DFT results

Calculations on WB2 [R-3m] with r2SCAN yield a D(E_F) with spin-orbit interaction of 0.10 per eV per atom and a cohesive energy per atom with spin-orbit coupling (SOC) of 7.00 eV atom⁻¹. Calculations on sodium magnesium hydride (Na2Mg3H8) [C2/m] with r2SCAN yield a conduction-band density-of-states effective mass of 0.82 mₑ, a conduction band effective density of states N_c at 300 K of 1.9e+19 cm^-3, a CB1–CB2 separation of 0.28 eV, a m_h* of 1.7 mₑ, a density-of-states mass m_d* for holes of 2.4 mₑ and a valence band effective density of states N_v at 300 K of 9.1e+19 cm^-3. Calculations on quaternary Heusler CoFeMnSi with r2SCAN yield a distance between the nearest iron and silicon atoms of 2.41 Å, a distance between the nearest manganese and cobalt atoms of 2.41 Å and a distance between the nearest manganese and iron atoms of 2.41 Å. Calculations on the Ca-Zn-Al compound CaZn2Al2 [I4/mmm] with r2SCAN yield a wavelength of the reflectance dip of 420 nm and a R_min at the reflectivity dip of 56 %. With r2SCAN+U, we obtain for MoLiP2O7 [P21] a hole effective mass at 8° from the a axis of 7.2 mₑ, a m*_h,b of 14 mₑ and a m* of holes at 8° from the normal to (001) of 25 mₑ. With r2SCAN, we obtain for the Pd-Pt-Al compound Pd2Pt3Al2 [C2/m] a V_zz(Pd) of 5.37 ×10²¹ V/m², a η of the EFG at Pd of 0.16, a Pd quadrupolar coupling magnitude of 85.7 MHz, a highest nuclear quadrupole resonance frequency of palladium of 25.6 MHz, a V_zz(Al) of 1.64 ×10²¹ V/m² and a η of the EFG at Al of 0.03. With r2SCAN+rVV10, we obtain for C21H12 [R3c] a slope of E_g versus pressure of -91.7 meV/GPa, a computed hydrostatic deformation potential of the gap (dE_g/dlnV) of 1.17 eV, a computed direct-gap volume deformation potential a_V of 1.15 eV and a hydrostatic bulk modulus of 12.7 GPa. Calculations on ClO2BF4 [Cc] with r2SCAN+rVV10 yield a conduction-band density-of-states effective mass of 7.1 mₑ, a conduction band effective density of states N_c at 300 K of 4.8e+20 cm^-3, a CB1–CB2 separation of 0.00 eV, a m_h* of 32 mₑ, a density-of-states mass m_d* for holes of 21 mₑ and a valence band effective density of states N_v at 300 K of 2.4e+21 cm^-3.